Relaxed structures from a DFT study of a free-standing (001) film of 6 cation layers cut from tetragonal (P42/nmc) HfO2; indexed on a 3.6 × 3.6 × 5.2 Å cell, with 1 NH3 taken up on each face per 25 Å² cell

They can include metastable forms, forms that only their symmetry keeps from distorting, and reference structures, such as a clean host or a free molecule. Many lattices were held, and may come from another functional. Learned potentials proposed many of the starting structures, and made any amorphous part.

A film (6 H, 12 Hf, 2 N and 24 O atoms), relaxed in r2SCAN+rVV10:
44
Lattice="5.0421 0 0 0 5.0421 0 0 0 33.1" pbc="T T F"
H 3.77 1.993 6.983
H 2.22 1.94 7.577
N 3.185 1.66 7.742
H 3.234 0.634 7.792
O 2.77 4.141 8.828
O 0.553 1.598 9.166
Hf 3.909 2.701 9.707
Hf 1.605 0.174 10.081
O 0.091 4.009 10.53
O 3.199 1.262 10.98
O 2.752 3.73 11.428
O 0.839 0.957 11.939
Hf 4.252 4.832 12.35
Hf 2.043 2.319 12.767
O 0.434 3.49 13.189
O 3.603 1.24 13.717
O 3.125 3.808 14.051
O 1.255 1.565 14.608
Hf 4.668 2.727 15.01
Hf 2.472 0.203 15.432
O 0.848 4.082 15.837
O 4.024 1.282 16.398
O 3.541 3.756 16.702
O 1.675 0.955 17.263
Hf 0.051 4.835 17.668
Hf 2.897 2.311 18.09
O 1.267 3.473 18.492
O 4.44 1.23 19.05
O 3.962 3.798 19.383
O 2.088 1.548 19.912
Hf 0.48 2.719 20.333
Hf 3.312 0.206 20.75
O 1.683 4.082 21.161
O 4.813 1.309 21.673
O 4.365 3.778 22.121
O 2.431 1.03 22.57
Hf 0.917 4.865 23.019
Hf 3.655 2.338 23.393
O 1.969 3.441 23.934
O 4.794 0.898 24.272
H 4.331 4.406 25.307
N 4.377 3.379 25.359
H 0.298 3.097 25.527
H 3.789 3.05 26.117
